Simulation summary

Al2B4N5P (space group R3), sheet, 1 layer by LDA → calculated band gap 1.68 eV
tetragonal CoFeMn2(100) surface (space group I-4m2, #119), film thickness 3.5 Å by PBEsol → calculated band gap 0.00 eV
PbZrF6 (space group Cmme), (110) surface, 6.2 Å film by PBEsol → calculated band gap 5.25 eV
AlIn3Cu2 (space group Fmm2) by LDA → calculated band gap 0.00 eV
rhombohedral RuTi4(10-10) surface (space group R-3m, #166), film thickness 6.4 Å by PBEsol → calculated band gap 0.00 eV
HfNb2Sn (space group P21/m) by r2SCAN+SOC → calculated band gap 0.00 eV
MgSc2Zn (space group P4/mmm), (110) surface, 9.4 Å film by r2SCAN → calculated band gap 0.00 eV
tetragonal In2NbRh3 (space group P4/mmm, #123) by TM → calculated band gap 0.00 eV
monoclinic GeO4Sn(001) surface (space group C2/m, #12), film thickness 14.8 Å by LDA → calculated band gap 2.30 eV
MoCo2 (space group Cmcm), (001) surface, 10.2 Å film by HSE06 → calculated band gap 0.00 eV
GaRuSr, (101)-oriented slab, roughly 8 angstroms thick, using the ordered phase's crystallographic axes, outermost gallium atoms replaced by germanium by HSE06 → calculated band gap 0.00 eV
CdSn4Te5 (space group I4/mmm), (100) surface, 8.8 Å film by HSE06 → calculated band gap 0.90 eV